formula, symmetry, system, functional, remark, result
HfO2, No. 29, "vacancy on the hafnium sublattice, charge -1, spin 1/2, about C1 symmetry, nucleus: O with 4 Hf at 2.14 to 2.29 Å, 2.48 Å from the atom with the most spin", DD-PBE0 on HSE06 geometries, the state is in doubt; the electron may be partly the host's own, ¹⁷O isotropic hyperfine coupling constant 0.17 MHz; ¹⁷O dipolar hyperfine coupling T (A∥ = a_iso + 2T) -4.29 MHz; oxygen-17 quadrupole coupling constant (QCC) -1.24 MHz; atomic spin population (Voronoi partitioning) 0.022 electrons
AlB2-type NbB2, P6/mmm, -, DFT-PBEsol, not checked against measurements, "G/A (ballistic) across (0001) 1.27 ×10¹⁵ S/m²; G/A (ballistic) across (10-10) 1.23 ×10¹⁵ S/m²; G/A (ballistic) across (11-20) 1.24 ×10¹⁵ S/m²; G/A (ballistic) across (10-11) 1.24 ×10¹⁵ S/m²; mean ballistic G/A, averaged over all planes 1.24 ×10¹⁵ S/m²"
a-In–Ga–Zn–O with cation ratio In:Ga:Zn = 2:1:1, -, "O atom (bonded to 3 In and 1 Zn; to 4 In without the defect; 3.85 Å from the defect) at interstitial H (charge +1; as a hydroxyl; nearest metals Ga at 2.4 Å, In at 2.5 Å, Zn at 2.6 Å, In at 2.6 Å and Zn at 3.0 Å)", DFT (r2SCAN), "not checked against measurements; a learned potential made the glass; without the cell's charged background, about 0.2 eV higher per unit of positive charge; with the core hole its sign may differ", "O 1s binding energy shift in the initial-state approximation, relative to the O mean in the pristine film 0.08 eV; initial-state oxygen 1s core-electron binding energy minus that of the same atom without the defect -0.22 eV"
splitting of chemisorbed MoOCl into adsorbed MoCl and an oxygen adatom on Si-terminated Mo3Si(110), -, -, optB88-vdW//rev-vdW-DF2, the same calculation in rev-vdW-DF2 missed its lab check; no saddle was found on the path, "maximum energy along the proposed reaction path, relative to the adsorbed reactant 0.85 eV"
anatase TiO2 co-doped with 1 Y and 1 Sb on Ti sites per 8 formula units, -, "lowest arrangement found, stress-free, space group P1", r2SCAN+rVV10, not checked against measurements, effective CN of Y atoms 5.8; maximum deviation of yttrium from its ideal crystallographic position 0.09 Å; ⟨Sb–X⟩ bond length 1.970 Å; minimum Sb bond distance d_min 1.932 Å; effective CN of Sb atoms 6; maximum deviation of antimony from its ideal crystallographic position 0.13 Å
the gas-phase reaction Al(CH3CH(CH2)CH3)Cl2 → Al(CH3CHCH2)Cl2 + CH3, -, -, optB88-vdW//PBE0-D3(BJ), not checked against measurements, reaction enthalpy Δ_rH at T = 298 K 308.1 kJ/mol
reaction Al(CH3)2(Cp)* → Al(CH3)(Cp)* + CH3* on Al-terminated γ-TiAl(110), -, -, r2SCAN+rVV10//rev-vdW-DF2, the same calculation in rev-vdW-DF2 missed its lab check; the saddle has no imaginary mode on a rigid slab; the slab's lower magnetic state isn't used, activation barrier relative to the adsorbed reactant 0.02 eV; apparent activation energy relative to the gas-phase reactant -1.27 eV
"NH3 on GaN(10-10) with OH on all top Ga sites and H on all top N sites, one per site", -, "coverage 1.01 per nm², intact", RPBE-D3//r2SCAN+rVV10, not checked against measurements, adsorption energy (negative if bound) -0.49 eV
bare Ru(0001) surface, -, "reaction [C2H5O]* + Ru(dmbd)(CO)3 → [C2H5O]Ru(dmbd)(CO)2* + CO (Ru(dmbd)(CO)3 = tricarbonyl(2,3-dimethylbutadiene)ruthenium) at a full inhibitor layer of ethanol (bound by EtOH → C2H5O* + ½ H2; 5.7 per nm²), 1.57 nm² cell, gas at 10 Pa", transition-state theory on rev-vdW-DF2//r2SCAN+rVV10, not checked against measurements; a spectator ligand has slipped on or left its metal; an unconfirmed saddle; with estimated vibrations, log10(k/s⁻¹) from the adsorbed state at 250 °C -10.7
As_2O≡Ga• centre near the interface of Al2O3 on Ga-terminated GaAs(001), -, "0.8 Å into the GaAs from interface 1, the upper cation-terminated (001) face of GaAs against Al2O3, total charge 0, reaction: Ga-H + HF → Ga-F + H2", DFT (r2SCAN), one path at one site in one model; not checked against measurements, "energy of the transition state with respect to a lone neutral passivated site and a free HF molecule 0.79 eV; ΔE(∞), reactants and products each at infinite separation -1.45 eV"
gaseous SiH(NEt2)2⁺, -, "singlet, cation of: bis(diethylamido)hydridosilicon", ωB97X-D3(BJ), -, Si Hirshfeld charge 0.61 e; charge from Hirshfeld population analysis on the lone H bound to the central Si -0.01 e; Hirshfeld charge on each diethylamido ligand 0.20 e
(112)[1-10] symmetric tilt GB of θ-CuAl2 with an interstitial H solute, -, one solute atom per 0.83 nm², DFT (r2SCAN), not checked against measurements; the fracture surfaces are metastable, "ΔW_sep per solute atom (Rice-Wang), solute at the most stable site of either fracture surface, negative for embrittlement -0.71 eV; change in ideal work of separation per area, solute in its most stable free-surface site on either side -0.14 J/m2; free surface segregation energy E_seg (bulk CuAl2 interstitial reference, solute in its lowest-energy site on either fracture surface, exothermic negative) -0.84 eV"
m-ZrO2, -, "tellurium atom occupying an oxygen lattice site, in its lowest form at each charge", hybrid DFT (HSE06), the supercell may bias an open shell's anisotropy; not checked against measurements, "slope of defect formation energy vs. (001) biaxial tensile strain, charge state -1, Fermi level at VBM -495 meV/%; formation energy strain slope, uniaxial tension ∥ [100], q = -1, E_F − E_VBM = 0 -111 meV/%"
α-cristobalite SiO2(101) surface with 4.9 single silanol groups per nm², -, "band of the bend of OH bonded to Si (mixed with the bend of CH bonded to two C and Hf; the higher in wavenumber of 2 such; one mode per cell) at the reacting site after the step O-H* + Hf(MeCp)2Me(OMe) → O-Hf(MeCp)2(OMe)* + CH4, 1.6 nm² cell", DFT-PBEsol, such values missed their lab check in r2SCAN+rVV10; the product may have lower forms, harmonic vibrational frequency 1053 1/cm
slab of Si(110) whose top-layer atoms are each capped with one H, -, "etch step (*Si)(*SiH)2SiH + H2(g) → (*SiH)2SiH2 + *SiH (H2 breaking the Si-Si back bond), 1.25 nm² cell", HSE06-D3(BJ)//r2SCAN+rVV10 with a ωB97M-V cluster correction, not checked against measurements, adsorption energy ΔE_ads of the unreacted species (more negative = more strongly bound) -0.04 eV; ΔE (separated reactants → product) 0.34 eV
polar orthorhombic (Pca21) HfO2 with Ti on 6.25% of the cation sites, -, "(001) film at -1% biaxial strain, one quasi-random Hf30Ti2O64 cell", r2SCAN+rVV10, -, mean net Bader charge of Ti 2.36 e; mean net Bader charge of Hf 2.73 e; mean net Bader charge of O -1.35 e
Ti-site-substituted TiO2 of α-PbO2 type containing 4 Ge per 8-formula-unit cell, -, "one quasi-random cell, stress-free, space group P1", r2SCAN+rVV10, not checked against measurements; the α-PbO2-type cell's phonons weren't tested, "smallest of the lattice parameters a, b and c 4.439 Å; middle lattice parameter 4.824 Å; lattice constant along the longest crystallographic axis 5.401 Å; volume per formula unit 28.91 Å3; maximum atomic displacement from ideal positions 0.11 Å"
amorphous GaZnO_x (Ga/Zn = 1/1), -, "H atom (neighbours Ga at 1.64 Å (which has 3 O), Zn at 1.96 Å (3 O); nearest O at 2.82 and 2.84 Å) at an O vacancy holding one H (charge 0; as H on metal; the missing O was bonded to 2 Ga and 1 Zn; nearest metals Ga at 1.8 Å, Zn at 2.0 Å, Ga at 2.9 Å, Zn at 3.0 Å and Zn at 3.1 Å)", HSE06 on r2SCAN geometries, not checked against measurements; a learned potential made the glass; this form is never the stable one in HSE06, ¹H isotropic hyperfine parameter a 16.5 MHz; smallest-magnitude principal value of the ¹H hyperfine tensor 12.6 MHz; ¹H A-tensor principal value (middle by absolute value) 12.7 MHz; principal hyperfine parameter A_ii of ¹H (largest in magnitude) 24.3 MHz
pseudomorphic Pt overlayer on Ag(100), -, -, DFT-PBEsol, the same calculation in r2SCAN+rVV10 missed its lab check on wetting; the program warned about an electronic state, E_b per atom at 1 ML vs. free atoms (positive = bound) 5.74 eV
"Hf0.5Zr0.5O2 (polar orthorhombic, Pca2_1) co-doped with Al on 6.25% and Sc on 6.25% of cation sites, with charge-compensating vacancies on 3.12% of the O sublattice", -, "stress-free, one quasi-random Hf14Zr14Al2Sc2O62 cell, lowest unconstrained path found for polarization reversal in 32 formula units", DFT (LDA), not checked against measurements; a more distorted form of the stress-free polar phase is lower; its saddle is one of uniform reversal, barrier height for polarization switching 45.7 meV per formula unit
SiH3CH2CHCH2 adsorbed on Si-terminated CoSi2(111), -, -, optB88-vdW//rev-vdW-DF2, the same calculation in rev-vdW-DF2 missed its lab check on binding energies, adsorption free energy in the harmonic approximation at 200 °C and 10 Pa 0.76 eV; adsorption free energy in the harmonic approximation at 300 °C and 10 Pa 1.04 eV; adsorption free energy in the harmonic approximation at 400 °C and 10 Pa 1.32 eV
a-SiO2/a-InGaZnO4 stack (model 2), -, added Mg atom (bonded to 5 O at 1.98 to 2.45 Å; 4.0 Å into the amorphous InGaZnO4 from the interface) at Mg on Ga's site with added H (charge 0; 4.3 Å into the amorphous InGaZnO4 from the interface) in a stack, PBEsol ΔSCF on HSE06 geometries, atoms' shifts narrowly missed their lab check; one small model of the interface, "binding energy (BE) of magnesium 2p electrons referred to the top of the valence band of amorphous InGaZnO4, calibrated using one measured line 47.87 eV"
Al6 cluster adsorbed on clean ZrN(100), -, "lowest form found, unreacted with the surface", RPBE, the same calculation in r2SCAN+rVV10 missed its lab check, energy per atom to break the cluster up completely into isolated adatoms on the surface 0.28 eV; energy per atom relative to the bulk metal 0.19 eV; binding energy per atom relative to free atoms (positive = bound) 2.97 eV; binding energy relative to separate adsorbed clusters of 4 and 2 atoms (positive if bound) -0.10 eV; binding energy relative to separate adsorbed clusters of 3 and 3 atoms (positive if bound) 0.25 eV
GeO2 (amorphous), -, "reaction Ge-O + H2 → Ge-H + H-O of one molecule with one Ge-O bond, at one 1.76 Å bond picked as typical, with the attacked Ge bonded to 4 O, and the leaving O to 2 Ge at an angle of 126° to the bond", r2SCAN+rVV10, not checked against measurements; a learned potential made the glass, pre-reactive complex energy relative to the separated reactants (free molecule and empty glass) -0.08 eV